Within PBEsol on HSE06 geometries, the calcium–vacancy complex (CaAl–VN) in AlN (charge +1, spin 1/2, about Cs symmetry, nucleus: N with 4 Al at 1.85 to 1.91 Å, 1.85 Å from the atom with the most spin, mean of 2 alike) is found to have an isotropic hyperfine parameter A_iso of ¹⁴N of 7.19 MHz, a ¹⁴N anisotropic hyperfine constant b (A∥ = a + 2b) of 1.81 MHz, a quadrupolar coupling constant CQ for nitrogen-14 of 0.43 MHz and a ∫(ρ↑ − ρ↓) dV over the atom's Voronoi cell of 0.036 electrons.
Within HSE06, the aluminum–zinc complex (AlGa–ZnGa) in GaN (charge 0, spin 1/2, about C1 symmetry, nucleus: N with 3 Ga at 1.91 to 1.95 Å and 1 Zn at 1.98 Å, 3.34 Å from the atom with the most spin) is found to have an isotropic hyperfine parameter A_iso of ¹⁴N of 1.86 MHz, a ¹⁴N anisotropic hyperfine constant b (A∥ = a + 2b) of 2.82 MHz, a ∫(ρ↑ − ρ↓) dV over the atom's Voronoi cell of 0.051 electrons, a PAW-sphere s spin population of the atom of 0.001 electrons and a local p-channel spin population (PAW-sphere projection) of 0.038 electrons.
The beryllium–nitrogen complex (BeB–NB) in hexagonal BN (at the measured lattice, charge 0, spin 1/2, about Cs symmetry, nucleus: N with 1 N at 1.34 Å, 1 B at 1.45 Å and 1 Be at 1.59 Å, 1.34 Å from the atom with the most spin) was studied in DD-PBE0 on HSE06 geometries, where its isotropic hyperfine parameter A_iso of ¹⁴N equals 2.87 MHz, its ¹⁴N anisotropic hyperfine constant b (A∥ = a + 2b) equals 10.0 MHz, its quadrupolar coupling constant CQ for nitrogen-14 equals 5.35 MHz and its ∫(ρ↑ − ρ↓) dV over the atom's Voronoi cell equals 0.174 electrons.